With r2SCAN meta-GGA, we obtain for an O atom (bonded to 2 Ga and 1 Zn; 3.16 Å from the defect) at an O vacancy holding two H (charge +2; as one H on metal and a hydroxyl; the missing O was bonded to 2 In and 2 Zn; nearest metals In at 1.9 Å, In at 2.1 Å, Zn at 2.4 Å, Zn at 3.1 Å and Ga at 3.6 Å) in low-density a-InGaZnO4 (ρ = 5.53 g/cm³) (remark: such values missed their lab check; a learned potential made the glass) a quadrupole coupling C_Q of ¹⁷O of 5.03 MHz and a field-gradient asymmetry η of 0.58.
With r2SCAN meta-GGA, we obtain for an O atom (bonded to 2 In and 1 Ga at 1.84 to 2.23 Å) in amorphous In-Ga-Zn oxide (In:Ga:Zn = 2:2:1) (defect-free, quenched sample 8) (remark: such values missed their lab check; a learned potential made the glass) a quadrupole coupling C_Q of ¹⁷O of 3.09 MHz and a field-gradient asymmetry η of 0.73.
Calculations on an O atom (bonded to 3 In and 1 Zn; 3.83 Å from the defect) at interstitial H (charge +1; as a hydroxyl; nearest metals Zn at 2.3 Å, Zn at 2.6 Å, In at 2.6 Å, In at 2.6 Å and Ga at 2.8 Å) in non-crystalline In–Ga–Zn oxide with [In]:[Ga]:[Zn] = 5:1:3 with HSE06 on r2SCAN geometries (remark: such values missed their lab check; a learned potential made the glass) yield a quadrupole coupling C_Q of ¹⁷O of -2.28 MHz.
Calculations on an O atom (bonded to 2 Ga and 1 Zn; 3.45 Å from the defect) at an O vacancy (charge +2; the missing O was bonded to 1 Ga and 2 Zn; nearest metals Zn at 2.4 Å, Zn at 2.6 Å, Ga at 2.8 Å, Ga at 3.4 Å and Ga at 3.4 Å) in non-crystalline In–Ga–Zn oxide with [In]:[Ga]:[Zn] = 1:3:2 with HSE06 on r2SCAN geometries (remark: such values missed their lab check; a learned potential made the glass) yield a quadrupole coupling C_Q of ¹⁷O of 6.60 MHz.
Calculations on an O atom (bonded to 3 In and 1 Ga; 3.28 Å from the defect) at an O vacancy (charge 0; the missing O was bonded to 4 In; nearest metals In at 1.9 Å, In at 2.1 Å, In at 2.2 Å, In at 2.6 Å and In at 3.6 Å) in amorphous In-Ga oxide (In:Ga = 2:1) with LAK on r2SCAN geometries (remark: such values missed their lab check; a learned potential made the glass; it may ionize in a larger cell) yield a quadrupole coupling C_Q of ¹⁷O of 1.48 MHz.
With LAK on r2SCAN geometries, we obtain for an O atom (bonded to 1 Ga and 3 Zn; 3.52 Å from the defect) at an O vacancy holding one H (charge -1; as H on metal; the missing O was bonded to 1 In, 1 Ga and 2 Zn; nearest metals Ga at 1.9 Å, Zn at 2.0 Å, Zn at 2.3 Å, In at 2.9 Å and Zn at 3.5 Å) in non-crystalline In–Ga–Zn oxide with [In]:[Ga]:[Zn] = 1:3:6 (remark: such values missed their lab check; a learned potential made the glass; it may ionize in a larger cell; metals trap two of the electrons, and in HSE06 such forms are almost never as stable as charge +1) a quadrupole coupling C_Q of ¹⁷O of 3.15 MHz.
Calculations on an O atom (of a hydroxyl; neighbours Zn at 1.98 Å (which has 3 O), Zn at 2.05 Å (5 O), Ga at 2.26 Å (4 O); H at 1.033 Å; 1.03 Å from the defect) at interstitial H (charge -1; as a hydroxyl; nearest metals Zn at 2.3 Å, Zn at 2.4 Å, Ga at 2.6 Å, Ga at 2.6 Å and Ga at 2.9 Å) in a-GaZnO (Ga:Zn = 1:2) with HSE06 on r2SCAN geometries (remark: such values missed their lab check; a learned potential made the glass; metals trap two of the electrons, and in HSE06 such forms are almost never as stable as charge +1) yield a quadrupole coupling C_Q of ¹⁷O of 2.99 MHz and a field-gradient asymmetry η of 0.32.
Calculations on an O atom (of a hydroxyl; neighbours Zn at 1.96 Å (which has 4 O), Zn at 2.28 Å (5 O), In at 2.53 Å (6 O); H at 0.968 Å; 0.97 Å from the defect) at interstitial H (charge -1; as a hydroxyl; nearest metals Zn at 2.5 Å, In at 2.6 Å, Ga at 2.6 Å, Zn at 2.6 Å and Zn at 2.7 Å) in amorphous In-Ga-Zn oxide (In:Ga:Zn = 2:1:2) with LAK on r2SCAN geometries (remark: such values missed their lab check; a learned potential made the glass; it may ionize in a larger cell; metals trap two of the electrons, and in HSE06 such forms are almost never as stable as charge +1) yield a quadrupole coupling C_Q of ¹⁷O of -7.05 MHz and a field-gradient asymmetry η of 0.62.
With LAK on r2SCAN geometries, we obtain for an O atom (bonded to 1 In and 3 Zn at 2.01 to 2.13 Å) in non-crystalline In–Ga–Zn oxide with [In]:[Ga]:[Zn] = 2:1:1 (quenched structure 1, no defects) (remark: such values missed their lab check; a learned potential made the glass) a quadrupole coupling C_Q of ¹⁷O of -3.15 MHz.
With LAK on r2SCAN geometries, we obtain for an O atom (bonded to 3 Ga; 3.30 Å from the defect) at an O vacancy (charge 0; the missing O was bonded to 2 Ga; nearest metals Ga at 1.3 Å, Ga at 1.6 Å, Ga at 3.0 Å, Ga at 3.5 Å and Ga at 3.7 Å) in amorphous Ga2O3 (remark: such values missed their lab check; a learned potential made the glass; includes a lasting rearrangement of the glass) a quadrupole coupling C_Q of ¹⁷O of 3.51 MHz.
With LAK on r2SCAN geometries, we obtain for an O atom (bonded to 3 In; 2.37 Å from the defect) at interstitial H (charge -1; as a hydroxyl; nearest metals Ga at 2.3 Å, In at 2.5 Å, In at 2.5 Å, In at 2.8 Å and Ga at 2.9 Å) in amorphous In-Ga-Zn oxide (In:Ga:Zn = 3:1:1) (remark: such values missed their lab check; a learned potential made the glass; it may ionize in a larger cell; metals trap two of the electrons, and in HSE06 such forms are almost never as stable as charge +1; includes a lasting rearrangement of the glass) a quadrupole coupling C_Q of ¹⁷O of 5.30 MHz.
With LAK on r2SCAN geometries, we obtain for an O atom (bonded to 3 In and 1 Zn; 3.43 Å from the defect) at interstitial H (charge +1; as a hydroxyl; nearest metals In at 2.5 Å, In at 2.7 Å, Ga at 2.7 Å, In at 2.8 Å and In at 2.9 Å) in non-crystalline In–Ga–Zn oxide with [In]:[Ga]:[Zn] = 10:1:1 (remark: such values missed their lab check; a learned potential made the glass; includes a lasting rearrangement of the glass) a quadrupole coupling C_Q of ¹⁷O of 1.36 MHz.
With LAK on r2SCAN geometries, we obtain for an O atom (bonded to 1 In, 1 Ga and 2 Zn at 1.92 to 2.22 Å) in non-crystalline In–Ga–Zn oxide with [In]:[Ga]:[Zn] = 3:1:2 (quenched structure 6, no defects) (remark: such values missed their lab check; a learned potential made the glass) a quadrupole coupling C_Q of ¹⁷O of 2.97 MHz.
With r2SCAN meta-GGA, we obtain for an O atom (bonded to 3 Ga; 3.47 Å from the defect) at interstitial H (charge -1; as a hydroxyl; nearest metals Ga at 2.4 Å, Ga at 2.4 Å, Zn at 2.9 Å, Ga at 2.9 Å and Ga at 3.3 Å) in amorphous Ga-Zn oxide (Ga:Zn = 5:1) (remark: such values missed their lab check; a learned potential made the glass; metals trap two of the electrons, and in HSE06 such forms are almost never as stable as charge +1) a quadrupole coupling C_Q of ¹⁷O of 6.06 MHz and a field-gradient asymmetry η of 0.43.
Calculations on an O atom (bonded to 4 In; 3.83 Å from the defect) at interstitial H (charge -1; as a hydroxyl; nearest metals In at 2.2 Å, In at 2.4 Å, In at 2.5 Å, In at 3.0 Å and In at 3.4 Å) in amorphous In2O3 with HSE06 on r2SCAN geometries (remark: such values missed their lab check; a learned potential made the glass; it may ionize in a larger cell; metals trap two of the electrons, and in HSE06 such forms are almost never as stable as charge +1; the sign means little, as η is near 1) yield a quadrupole coupling C_Q of ¹⁷O of -2.32 MHz.
With r2SCAN meta-GGA, we obtain for an O atom (bonded to 2 In and 1 Zn; 3.99 Å from the defect) at an O vacancy (charge +2; the missing O was bonded to 2 In and 1 Zn; nearest metals In at 2.0 Å, In at 2.1 Å, Zn at 2.8 Å, Zn at 3.3 Å and Zn at 3.5 Å) in amorphous In-Zn oxide (In:Zn = 1:1) (remark: such values missed their lab check; a learned potential made the glass) a quadrupole coupling C_Q of ¹⁷O of 5.01 MHz and a field-gradient asymmetry η of 0.53.
With LAK on r2SCAN geometries, we obtain for an O atom (bonded to 2 In, 1 Ga and 1 Zn; to 1 In, 1 Ga and 1 Zn without the defect; 2.32 Å from the defect) at an O vacancy holding two H (charge 0; as two H on metals; the missing O was bonded to 1 In, 2 Ga and 1 Zn; nearest metals Zn at 1.9 Å, Ga at 2.0 Å, In at 2.2 Å, Ga at 3.0 Å and Ga at 3.2 Å) in amorphous In-Ga-Zn oxide (In:Ga:Zn = 1:2:1) (remark: such values missed their lab check; a learned potential made the glass; includes a lasting rearrangement of the glass) a quadrupole coupling C_Q of ¹⁷O of -2.32 MHz.
With LAK on r2SCAN geometries, we obtain for an O atom (bonded to 2 In and 1 Ga; 3.10 Å from the defect) at interstitial H (charge +1; as a hydroxyl; nearest metals In at 2.6 Å, Zn at 2.6 Å, In at 2.7 Å, In at 2.8 Å and Ga at 3.2 Å) in non-crystalline In–Ga–Zn oxide with [In]:[Ga]:[Zn] = 4:1:1 (remark: such values missed their lab check; a learned potential made the glass) a quadrupole coupling C_Q of ¹⁷O of 4.48 MHz.
With r2SCAN meta-GGA, we obtain for an O atom (bonded to 2 In and 1 Zn; to 2 In and 2 Zn without the defect; 2.71 Å from the defect) at an O vacancy holding one H (charge +1; as H on metal; the missing O was bonded to 2 In and 2 Zn; nearest metals In at 2.0 Å, Zn at 2.2 Å, In at 2.3 Å, Zn at 2.6 Å and In at 3.4 Å) in non-crystalline In–Ga–Zn oxide with [In]:[Ga]:[Zn] = 4:2:3 (remark: such values missed their lab check; a learned potential made the glass) a quadrupole coupling C_Q of ¹⁷O of 4.11 MHz and a field-gradient asymmetry η of 0.12.
Calculations on an O atom (neighbours Zn at 1.95 Å (which has 3 O), Zn at 1.98 Å (4 O), In at 2.09 Å (5 O), In at 2.13 Å (6 O); 2.78 Å from the defect) at an O vacancy (charge 0; the missing O was bonded to 2 In and 2 Zn; nearest metals Zn at 1.6 Å, In at 2.0 Å, Zn at 2.2 Å, In at 2.6 Å and Zn at 2.7 Å) in amorphous In-Zn oxide (In:Zn = 1:3) with LAK on r2SCAN geometries (remark: such values missed their lab check; a learned potential made the glass; it may ionize in a larger cell) yield a quadrupole coupling C_Q of ¹⁷O of 3.91 MHz and a field-gradient asymmetry η of 0.42.
Calculations on an O atom (bonded to 2 In and 1 Ga; 3.32 Å from the defect) at interstitial H (charge -1; as H on metal; nearest metals In at 1.8 Å, Ga at 2.7 Å, In at 2.8 Å, Ga at 2.9 Å and Ga at 3.1 Å) in a-InGaO (In:Ga = 1:1) with HSE06 on r2SCAN geometries (remark: such values missed their lab check; a learned potential made the glass; usually not the lowest form at this charge) yield a quadrupole coupling C_Q of ¹⁷O of 5.82 MHz.
With LAK on r2SCAN geometries, we obtain for an O atom (bonded to 2 In and 1 Zn; 3.60 Å from the defect) at an O vacancy (charge +2; the missing O was bonded to 3 In and 1 Zn; nearest metals In at 2.1 Å, In at 2.2 Å, Zn at 2.3 Å, In at 2.7 Å and Zn at 3.2 Å) in a-InZnO (In:Zn = 2:1) (remark: such values missed their lab check; a learned potential made the glass; includes a lasting rearrangement of the glass; the sign means little, as η is near 1) a quadrupole coupling C_Q of ¹⁷O of -4.74 MHz.
Calculations on an O atom (bonded to 1 In, 1 Ga and 1 Zn; 2.82 Å from the defect) at an O vacancy (charge 0; the missing O was bonded to 2 In and 2 Zn; nearest metals Zn at 1.7 Å, In at 1.7 Å, In at 2.3 Å, Zn at 3.0 Å and Ga at 3.5 Å) in amorphous In-Ga-Zn oxide (In:Ga:Zn = 1:1:2) with HSE06 on r2SCAN geometries (remark: such values missed their lab check; a learned potential made the glass; the structure isn't a minimum in HSE06) yield a quadrupole coupling C_Q of ¹⁷O of 4.47 MHz.